| formula | space group | theory | result |
|---|---|---|---|
| Cs2RuBr5Cl | I4mm, tetragonal | r2SCAN+rVV10 | principal EFG component Vzz at the Cs site -2.18 ×10²¹ V/m²; (Vxx − Vyy)/Vzz at the Cs site 0.39; unsigned quadrupole coupling constant (QCC) of Cs 0.180 MHz; highest ν_NQR(Cs) 0.038 MHz; principal EFG component Vzz at the Ru site 19.6 ×10²¹ V/m²; (Vxx − Vyy)/Vzz at the Ru site 0.00 |
| MgCoCl4·8H2O | P-1, triclinic | r2SCAN+U+rVV10 | principal EFG component Vzz at the Mg site -0.27 ×10²¹ V/m²; (Vxx − Vyy)/Vzz at the Mg site 0.42; unsigned quadrupole coupling constant (QCC) of Mg 1.32 MHz; highest ν_NQR(Mg) 0.382 MHz; principal EFG component Vzz at the Co site 8.74 ×10²¹ V/m²; (Vxx − Vyy)/Vzz at the Co site 0.83 |